DFT results

[r²SCAN] film of Tc3Ni on amorphous Al2O3 (remark: a learned potential made the glass; this method failed a lab check: effective work function on HfO₂): effective work function of the metal on the dielectric = 4.316 eV
[r²SCAN+rVV10] tetragonal GeO2(101)/tetragonal SrMoO4(101) junction: work of separation = 0.63 J/m2, minimum atom–atom distance between film and substrate = 1.89 Å, interface dipole Δ = 1.60 eV
[r²SCAN+rVV10 with HSE06 band edges] Fm-3m Fe3Al(110) on Cmcm BaPdS2(110) (remark: this method failed a lab check: a barrier's change between two metals on one substrate): n-type barrier height = 0.04 eV, p-type barrier height = 1.16 eV
[r²SCAN] film of largely disordered Zn3W on amorphous HfO2, interfacial oxygen 4.5 nm⁻² (remark: a learned potential made the glass): separated-electrode WF = 5.012 eV
[r²SCAN with HSE06 band edges] Ti2Ga on CdTe(001) (remark: this method failed its lab check): n-type barrier height = 0.38 eV, p-type barrier height = 0.87 eV
[a dielectric-dependent hybrid + spin-orbit coupling] β-Al0.25Ga1.75O3/β-Al1.25In0.5Ga0.25O3 on β-Al1.25In0.5Ga0.25O3(−201): CBM of β-Al1.25In0.5Ga0.25O3 relative to β-Al0.25Ga1.75O3 = 0.523 eV, calculated band gap Eg of β-Al0.25Ga1.75O3 = 5.119 eV, calculated band gap Eg of β-Al1.25In0.5Ga0.25O3 = 5.589 eV
[r²SCAN+rVV10] hexagonal GaS(0001)/rhombohedral RbTbS2(0001) junction: work of separation = 0.19 J/m2, minimum atom–atom distance between film and substrate = 3.38 Å, interface dipole Δ = 2.03 eV
[HSE06 + spin-orbit coupling] ZnSe0.875Te0.125/AlP0.875Sb0.125 on Ge(110): VBM of ZnSe0.875Te0.125 relative to AlP0.875Sb0.125 = -0.268 eV, calculated band gap Eg of ZnSe0.875Te0.125 = 2.082 eV, calculated band gap Eg of AlP0.875Sb0.125 = 1.684 eV
[r²SCAN+rVV10 with HSE06 band edges] P63/mmc Ru(10-10) on P63/mmc InGaO3(0001) (remark: this method failed a lab check: a barrier's change between two metals on one substrate): n-type barrier height = 0.08 eV, p-type barrier height = 3.22 eV
[r²SCAN+rVV10] tetragonal ZrO2(100) (distorted by relaxation)/rutile RuO2(100) junction (remark: it rests on a soft mode; an idealized interface; this method failed its lab check): relaxed-ion interfacial 1/C = 1.4 m²/F, relaxed-ion interfacial contribution to the equivalent oxide thickness = 0.5 Å
[r²SCAN+rVV10] orthorhombic GeSe(001)/trigonal CaMg2As2(0001) junction: work of separation = 0.52 J/m2, minimum atom–atom distance between film and substrate = 2.56 Å, interface dipole Δ = 0.93 eV
[r²SCAN+rVV10 with HSE06 band edges] orthorhombic GeS(100) on a hexagonal Mg3BN3(10-12) substrate: VBM of GeS relative to Mg3BN3 = 0.72 eV, CBM of GeS relative to Mg3BN3 = -0.17 eV
[r²SCAN] crystalline Ni3Al on amorphous ZrO2 with 2 O/nm² between them (remark: a learned potential made the glass): separated-electrode WF = 4.959 eV, work of separation with slabs frozen at the interface geometry = 2.441 J/m2
[r²SCAN+rVV10] bcc Ta(110)/cubic NiMnSb(110) junction: work of separation = 3.53 J/m2, minimum atom–atom distance between film and substrate = 2.56 Å, contact potential across the interface = 0.31 eV
[r²SCAN+rVV10 with HSE06 band edges] P42/n Ag4SiO4(101) on P63/mmc SrCuAs(11-20): VBM of Ag4SiO4 relative to SrCuAs = -1.61 eV, CBM of Ag4SiO4 relative to SrCuAs = -0.34 eV
[r²SCAN+rVV10 with HSE06 band edges] F-43m HoNiSb(100) on Cmcm CaPtO3(011) (remark: 4f levels left out): VBM of HoNiSb relative to CaPtO3 = 1.80 eV, CBM of HoNiSb relative to CaPtO3 = -0.89 eV
[r²SCAN with HSE06 band edges] film of crystalline IrTc on amorphous ZrO2, interfacial oxygen 7 nm⁻² (remark: a learned potential made the glass; doubtful): p-type barrier height = 2.641 eV
[r²SCAN] Ga2AsSb(001)–Sc3CoC4 interface: γ_int = -0.18 J/m2
[r²SCAN+rVV10] orthorhombic La4O4Se3(100)/rock-salt LiI(100) junction: work of separation = 0.56 J/m2, minimum atom–atom distance between film and substrate = 1.86 Å, interface dipole Δ = -0.32 eV
[r²SCAN+rVV10] cubic AlAs(110)/perovskite CaSnO3(001) junction: work of separation = 2.00 J/m2, minimum atom–atom distance between film and substrate = 1.85 Å, interface dipole Δ = 1.10 eV
[r²SCAN+rVV10] I4/mmm Y2BiO2(101) on Pm-3m FeCo(110): work of separation = 1.98 J/m2, minimum atom–atom distance between film and substrate = 2.01 Å, contact potential across the interface = -1.13 eV
[r²SCAN] amorphous HfO1.71N0.19 gate dielectric on 1L WSe2 (remark: a learned potential made the glass; this method failed its lab check): volumetric mass density of the gate dielectric = 9.211 g/cm3, optical dielectric constant of the insulator = 4.431
[r²SCAN+rVV10] Pmmn Cu3Sn(100) on P42/mnm TaO2(100): work of separation = 0.96 J/m2, minimum atom–atom distance between film and substrate = 2.04 Å, contact potential across the interface = -0.04 eV
[r²SCAN with HSE06 band edges] film of RhTl on amorphous HfSiO4 (remark: a learned potential made the glass; doubtful): p-type barrier height = 4.671 eV
[r²SCAN] film of crystalline HfTa on amorphous HfO2, interfacial oxygen 7 nm⁻² (remark: a learned potential made the glass): separated-electrode WF = 4.322 eV, work of separation with slabs frozen at the interface geometry = 3.422 J/m2
[r²SCAN] ZnSe(001)–Sc2Pt interface: γ_int = -0.72 J/m2
[r²SCAN+rVV10] orthorhombic ScAlN2(010) [wurtzite (10-10)]/cubic InP(110) junction: work of separation = 1.24 J/m2, minimum atom–atom distance between film and substrate = 1.76 Å, interface dipole Δ = -2.68 eV
[r²SCAN+rVV10] hcp Lu(0001)/CaFe2O4-type SrY2O4(100) junction (remark: this method failed a lab check: work of separation): work of separation = 1.70 J/m2
[r²SCAN+rVV10] monolayer h-BN on TaN(110): unrelaxed interfacial cleavage energy = 1.411 J/m2, monolayer–substrate separation = 2.677 Å, WF of the contact = 4.199 eV, vacuum-level shift ΔE_vac upon sheet adsorption = -0.863 eV
[a dielectric-dependent hybrid + spin-orbit coupling] Ba0.5Pb0.5Hf0.25Ti0.75O3/La0.5Bi0.5InO3 on La0.5Bi0.5InO3(001): VBM of Ba0.5Pb0.5Hf0.25Ti0.75O3 relative to La0.5Bi0.5InO3 = -0.055 eV, calculated band gap Eg of Ba0.5Pb0.5Hf0.25Ti0.75O3 = 2.825 eV, calculated band gap Eg of La0.5Bi0.5InO3 = 3.988 eV
[r²SCAN+rVV10] tetragonal Zr3GeO8(101)/α-SnWO4(100) junction: work of separation = 1.25 J/m2, minimum atom–atom distance between film and substrate = 2.04 Å, interface dipole Δ = -0.95 eV
[r²SCAN with HSE06 band edges] YZn3 on InAlAs2(110) (remark: this method failed its lab check): n-type barrier height = 0.39 eV, p-type barrier height = 0.97 eV